Simulation summary

compound; space group; case; functional; result
fergusonite thulium niobate; -; mobile holes (h⁺); HSE06; maximum power factor per unit relaxation time (PF/τ) for Seebeck magnitudes ≥ 100 μV/K at 300 K 9.3 ×10¹⁰ W/(m K² s)
strontium hexahydroxozincate (Sr2Zn(OH)6); P21/c, monoclinic; -; r2SCAN; "percentage change in lattice constant a for a volume change of 1% 0.40; relative change in lattice constant b (%) for a volume expansion of 1% 0.26; axial strain εc (%) at a volume strain of 1% 0.31"
Ca5Ge2P6; Pbam, orthorhombic; at T = 600 K; r2SCAN; "median mean free path of heat-carrying phonons 9.1 nm; median vg (heat carriers) 2.9 km/s; median phonon lifetime (heat-carrying modes) 3.1 ps"
niobium titanium phosphate (TiNb(PO4)3); R3c, rhombohedral; -; r2SCAN; "largest electro-optic tensor element rij 0.54 pm/V; largest product of the cubed refractive index and the Pockels coefficient 3.60 pm/V; highest n³r normalized by the relative permittivity in the field direction 0.28 pm/V"